DFT results

Within DFT (r2SCAN), the (11-20) face of trigonal AgIr<sub>2</sub>Mg<sub>6</sub> (P-3m1) (4.5 Å film) is found to have a density of states within about 0.2 eV of the Fermi level of 0.335 states/eV per atom.